Calculated properties

La3Cu3P4 (I-43d)
functional: r2SCAN
static dielectric constant κ: 26

TaI2Cl2 (Immm)
functional: HSE06
calculated VBM–CBM gap: 2.0 eV

KSeO2F (Cm)
functional: PET-MAD, harmonic, on a structure that the potential relaxed and DFT didn't
frequency of the softest zone-centre optic mode with a machine-learning interatomic potential (negative when imaginary): 5 cm-1
ω_max(Γ) (MLIP, no LO-TO splitting): 875 cm-1
lowest vibrational wavenumber among modes that double the unit cell (machine-learned force field, negative when imaginary): -68 cm-1
largest imaginary phonon frequency from a machine-learning potential (given as negative, 0 if none): -68 cm-1
highest phonon frequency from a machine-learned interatomic potential: 906 cm-1

Tm4Pt17Al3 (Pmmm)
functional: r2SCAN
formation energy per atom: -1.1 eV/atom